[RPBE] Cu at the (11-22)[1-100] symmetric tilt grain boundary of hcp Ru, Γ = 1/0.95 atoms/nm² (remark: only its sign in r2SCAN was checked against measurements): Rice-Wang change in work of separation per solute atom, solute at its most stable site on either fracture surface (negative if embrittling) = -0.95 eV
[DFT (PBEsol)] O at the bcc Mo Σ9 (221)[1-10] symmetric tilt GB, Γ = 1/0.89 atoms/nm² (remark: only its sign in r2SCAN was checked against measurements): Rice-Wang strengthening energy per solute atom (positive = strengthening, negative = embrittling), solute left at its as-cleaved site = -0.94 eV
[RPBE] Pd at the Σ13 (320)[001] symmetric tilt grain boundary in fcc Cu, one solute atom per 0.69 nm² (remark: only its sign in r2SCAN was checked against measurements): Rice-Wang change in work of separation per solute atom, solute at its most stable site on either fracture surface (negative if embrittling) = 0.20 eV
[RPBE] Si substituting for Al at the metastable form of the Σ5 (310)[001] symmetric tilt grain boundary in θ-CuAl2, one solute atom per 0.91 nm² (remark: not checked against measurements): Rice-Wang strengthening energy per solute atom (positive = strengthening, negative = embrittling), solute left at its as-cleaved site = 0.18 eV
[r2SCAN meta-GGA] Ti substituting for Ni at the Σ5 (310)[001] symmetric tilt grain boundary in CsCl-type NiAl, one solute atom per 0.78 nm² (remark: not checked against measurements; the host has moments that may be an artifact): Rice-Wang change in work of separation per solute atom, solute at its most stable site on either fracture surface (negative if embrittling) = -0.15 eV, ΔW_sep (solute at its lowest-energy fracture-surface site) = -0.03 J m-2, free surface segregation energy E_seg (bulk NiAl substitutional reference, solute in its lowest-energy site on either fracture surface, exothermic negative) = -1.82 eV